First-principles data

| compound | case | method | remark | E<sub>TS</sub> − E<sub>IS</sub> [eV] |
|---|---|---|---|---|
| Si dangling bond (three C back bonds) near the interface of SiO<sub>2</sub> with the polar faces of 4H-SiC | 0.8 Å into the 4H-SiC from interface 1, the Si face, (0001), of 4H-SiC against SiO2, total charge 0, reaction: Si• + H2S → Si-SH + H | r2SCAN | one path at one site in one model; more than one step, with one saddle converged; not checked against measurements | 1.60 |